Compound & Space group & Method & Volume [Å³ per atom] \\
\hline
rhombohedral ordered Hf$_{0.2}$Ti$_{0.8}$N & #166 & GFN1-xTB (tight binding) & 9 \\